* Pu2C3-type yttrium sesquicarbide: AM05 N(E) within ~0.4 eV of E_F 0.347 states/eV per atom